Calculated properties

barium hexagallate (BaGa12O19) by HSE06 hybrid DFT → calculated band gap 4.16 eV
In4SnSb2Se (I-42m, #121) by HSE06 hybrid DFT → calculated band gap 0.20 eV
YCo4Ge6 (I-42m) by r2SCAN meta-GGA → enthalpy of formation -0.27 eV per atom
CaCoN (P42/mmc, #131) by r2SCAN meta-GGA → enthalpy of formation -0.71 eV per atom